{"formula": "BaCdOPo", "sg": "P63mc", "case": "neutral Po vacancy, 32-atom cell", "xc": "WC", "calculated largest energy gap near the Fermi level [eV]": 0.281, "calculated E_LUMO − E_HOMO [eV]": 0.281}
{"formula": "Hf3N4", "sg": "C2/m", "lab value": "Hf3N4 (cubic Th3P4 type, I-43d): band gap 1.8 eV (nearly direct; spectroscopy combined with theory, soft X-ray spectroscopy)", "xc": "HSEsol", "calculated E_gap [eV]": 1.86}
{"formula": "(110) Ti₂MnFe surface", "sg": "#123", "case": "4.1 Å film", "xc": "GGA-PBEsol", "magnetic moment per atom [μB/atom]": 0.50}
{"formula": "(112̄0) LaTaSi₃ surface", "sg": "#194", "case": "9.3 Å film", "xc": "HSE06", "density of states N(E) averaged over approximately EF ± 0.2 eV [states/eV per atom]": 0.528}